- pristine rutile SnO2(110), surface Sn atom (bonded to 5 O, and to O of the adsorbate; 1.4 Å below the adsorbate-free surface's top heavy atom; one of 2 alike) beside reacted acetylacetone (enol) (split into C5H7O2 (on Sn) and H (on O)), surface concentration Γ = 0.78 nm⁻²: r2SCAN ΔSCF on r2SCAN+rVV10 geometries (remark: its lab check passed, but had no case like this; other products may be lower) Sn 3d5/2 binding energy shift relative to the substrate peak 0.19 eV, initial-state component of the Sn 3d5/2 binding energy shift with respect to the substrate line 0.08 eV, screening component of the substrate-referenced tin 3d5/2 binding-energy shift 0.11 eV